crystal & space group & case & theory & remark & result & lab value \\
\hline
V$_{4}$As$_{2}$CN & P$\bar{3}$m1, trigonal & - & LDA & - & enthalpy of formation -0.83 eV/atom & - \\
Ti-Ag compound TiAg$_{2}$ & P6/mmm, hexagonal & - & GGA-PBEsol & - & C$_{13}$ 55.42 GPa; C$_{33}$ 281.0 GPa; C$_{44}$ 21.99 GPa; VRH Poisson's ratio 0.351; longitudinal wave speed c$_{L}$ in a polycrystal 4.596 km s⁻¹; polycrystalline transverse sound velocity 2.200 km s⁻¹ & - \\
Ge$_{4}$S$_{7}$O & P1, triclinic & - & HISS & - & calculated minimum vertical band gap 4.031 eV & - \\
Ca3InO & Pm-3m & - & GGA-PBEsol & without LO-TO splitting & highest phonon wavenumber at q = 0 (without LO–TO splitting) 271 cm^-1 & - \\
BeS (beryllium sulfide) & P4$_{2}$/mnm, tetragonal & - & GW (G0W0 from r²SCAN) & - & calculated bandgap energy 4.99 eV & BeS (F-43m): band gap 5.5 eV \\
Ru$_{3}$GeSi$_{2}$ & P4/mmm, tetragonal & - & HSE & - & calculated bandgap energy 0.00 eV & - \\
Cd$_{2}$BN$_{2}$Cl & C2/c, monoclinic & - & PBEsol0 & - & frequency of the lowest Γ-point optical mode (negative values denote imaginary frequencies) 38.26 cm^-1 & - \\
YLuGe$_{2}$O$_{7}$ & C2, monoclinic & - & r²SCAN & - & electron band mass 0.43 m_0 & - \\
LiHf$_{4}$InC$_{2}$ (lithium hafnium indium carbide) & P$\bar{6}$m2, hexagonal & - & r²SCAN & - & atomic volume 17.9 Å³/atom & - \\
Ti$_{3}$S$_{5}$Se & P3m1, trigonal & - & HISS & - & calculated bandgap energy 0.88 eV & - \\
PtPd3Mn4 & I4/mmm & - & HSE & - & atomic volume 15.4 Å³/atom & - \\
γ-InSe & - & ε$_{biax}$ = -3% in the (0001) plane & r²SCAN+D3(BJ) & - & atomic volume 28.4 Å³/atom & - \\